Computed values

According to r²SCAN+D3(BJ)-ATM, gallium-site aluminum (4-fold site) in orthorhombic SrRh<sub>2</sub>Ga<sub>2</sub> [Cmme, No. 67] (on 1 of 12 sublattice sites) has a substitution energy E<sub>sub</sub> of -0.15 eV.